Calculated properties

Formula, System, Functional, Remark, Position of the filled H Kohn–Sham state relative to the CBM at charge -1 [eV]
interstitial H in amorphous In-Y oxide (In:Y = 5:1), mean over sites, r²SCAN, "a learned potential made the glass; probably too shallow; leaves out levels buried in the valence band, so may be too shallow", -1.14
"H_i defect in amorphous In-Sn-Zn oxide, cation ratio In:Sn:Zn = 4:1:1", mean across sites, r²SCAN, "a learned potential made the glass; probably too shallow; leaves out levels buried in the valence band, so may be too shallow", -0.63
"hydrogen interstitial defect in a-In-W-O, In/W = 5/1", "9 sites averaged, 2 In around the site", HSE, a learned potential made the glass; probably too shallow; leaves out levels buried in the valence band, -2.52
"H_i defect in amorphous Ga-Sn-Zn oxide, cation ratio Ga:Sn:Zn = 1:2:4", mean across sites, HSE, "a learned potential made the glass; probably too shallow; leaves out levels buried in the valence band, so may be too shallow", -2.03